Calculated properties

* As2 Sc3 (#62), (010) surface plane, 7.7 Å slab: LDA (remark: doubtful: it includes the strain energy of another functional's geometry) surface energy σ 1.7 J/m2